Simulation summary

Formula, Symmetry, Method, Result
K2MnNb6Cl18, R-3, r2SCAN+U, "u_rms,∥c(K, 298 K) 0.192 Å; rms thermal displacement of K atoms normal to the c axis at 298 K 0.236 Å; u_rms,∥c(Mn, 298 K) 0.113 Å; rms thermal displacement of Mn atoms normal to the c axis at 298 K 0.113 Å; u_rms,∥c(Nb, 298 K) 0.086 Å; rms thermal displacement of Nb atoms normal to the c axis at 298 K 0.088 Å"
rutile rhodium dioxide, -, DFT-r2SCAN, "u_rms,∥c(Rh, 298 K) 0.043 Å; rms thermal displacement of Rh atoms normal to the c axis at 298 K 0.047 Å; u_rms,∥c(O, 298 K) 0.057 Å; rms thermal displacement of O atoms normal to the c axis at 298 K 0.071 Å"